| compound | case | theory | remark | result |
|---|---|---|---|---|
| bare Ru(0001) | reaction [C6H5O]* + Hf(NMe2)4 → NMe2* + [C6H5O]Hf(NMe2)3* (Hf(NMe2)4 = tetrakis(dimethylamido)hafnium) at a full inhibitor layer of phenol (bound by phenol → C6H5O* + ½ H2; 2.5 per nm²), 1.57 nm² cell, gas at 10 Pa | transition-state theory on r2SCAN+rVV10 | not checked against measurements; an unconfirmed saddle; with estimated vibrations | log10 of the prefactor of the reaction from the adsorbed state in s⁻¹ (250 °C) 8.6; log10 of the rate constant of the reaction from the adsorbed state in s⁻¹ (250 °C) -5.1 |
| aminated m-HfO2(001) (3.8 μ-NH2 and 3.8 μ-OH per nm²) | reaction N-H* + RuO4 → N-RuO3(OH)* (with one of the surface's N pulled off it and onto the Ru in the product's settled form), 1.06 nm² cell | r2SCAN+rVV10 | this method missed its lab check on barriers; includes a rearrangement of the surface; the slab has a lower form | activation barrier (from the adsorbed state) 1.56 eV |